compound & space group & system & method & lowest optical phonon frequency at Γ (imaginary shown as negative) [cm⁻¹] \\
\hline
Ti₅Pt₃ & P4̄m2 & - & EAM (force field) & 60.20 \\
AlB₄N₅ & I4̄m2 & - & GFN1-xTB (tight binding) & 217.2 \\
HfFe4Cu & F-43m & - & HSE06 & 122.9 \\
GaBPAs & Pmm2 & - & PET-OMat-S (machine-learned potential) & 129.9 \\
Cu₂In₃Bi & Fmm2 & - & HSE06 & 62.08 \\
Nb₆W & R3̄ & - & PET-OMAD-S (machine-learned potential) & 104.3 \\
La₂Co₂Si & R3̄m & - & MACE-MPA-0 (machine-learned potential) & 59.49 \\
Fe₃Pd & Immm & - & MACE-MPA-0 (machine-learned potential) & 107.5 \\
Mg2ZrCu & P4/mmm & - & SevenNet-l3i5 (machine-learned potential) & 87.30 \\
YLuBi₂ & P4/mmm & in the unit cell of YUBi₂ & LDA & 45.53 \\
Zr₈Zn₂GaPd & P422 & - & PET-OMat-S (machine-learned potential) & 72.82 \\
YZnIn & P6̄2m & - & PET-MAD-S 1.6 (machine-learned potential) & 67.98 \\